Calculated properties

r2SCAN+rVV10 run on α-cristobalite SiO2(101) with 4.9 single silanols per nm², reaction O-SiH2Me* + H2O → O-SiHMe(OH)* + H2 (co-reactant's ligand exchange; following O-H* + SiH3Me → O-SiH2Me* + H2; the grafted Si is bonded to one O of the surface), 1.63 nm² cell finished: lower limit of the transition-state imaginary vibrational frequency = 766 cm⁻¹
r2SCAN+rVV10 run on hydrogen-terminated germanium (111) with one Ge-H bond per top-layer atom, etch step (*Ge)GeCl3 + HF(g) + H2O(g) → *GeH + GeCl3F(g) + H2O(g) (HF breaking the last Ge-Ge back bond, with H2O as the proton's relay), 1.25 nm² cell finished: lower limit of the transition-state imaginary vibrational frequency = 976 cm⁻¹
r2SCAN+rVV10 run on clean InP(110), reaction Sb(CH3)3(g) → Sb(CH3)2* + CH3* (dissociative adsorption; Sb(CH3)2 goes to the P atom and CH3 to the In atom) at two bonded surface atoms (bare In and bare P), 1.47 nm² cell (remark: so low a frequency is only rough) finished: lower limit of the transition-state imaginary vibrational frequency = 188 cm⁻¹
r2SCAN+rVV10 run on OH-covered a-Ta2O5 with 4.7 OH nm⁻², reaction O-Zr(NEtMe)3* + H2O → O-Zr(NEtMe)2(OH)* + HNEtMe (co-reactant's ligand exchange; following O-H* + Zr(NEtMe)4 → O-Zr(NEtMe)3* + HNEtMe; the grafted Zr is bonded to one O and one OH of the surface), 1.27 nm² cell (remark: one patch of a glass that a learned potential made; other bonds change too; the saddle covers only a later part of the step) finished: lower limit of the transition-state imaginary frequency = 214 cm⁻¹